First-principles data

monoclinic Fe1 I3 In1 (space group C2/m)
functional: r2SCAN+rVV10
remark: doubtful: the result may have an error that comes from the set-up or the analysis
average of the 4 shortest interatomic distances from the Fe site: 2.576 Å